Simulation summary

Crystal; Space group; Method; Result
LiEuPSe4; Ama2; r2SCAN+rVV10; "bulk over shear modulus 1.76; longitudinal sound speed 3.32 km/s; transverse sound speed 1.89 km/s; mean sound speed 2.10 km/s; Debye temperature 213 K; minimum lattice thermal conductivity 0.46 W/(m K)"
Zr4InGeN2; P-6m2, No. 187; r2SCAN meta-GGA; "field gradient Vzz (In) -24.6 ×10²¹ V/m²; field gradient's asymmetry (In) 0.00; quadrupole coupling size (In) 460 MHz; highest NQR line (In) 76.6 MHz; field gradient Vzz (Ge) -18.1 ×10²¹ V/m²; field gradient's asymmetry (Ge) 0.00"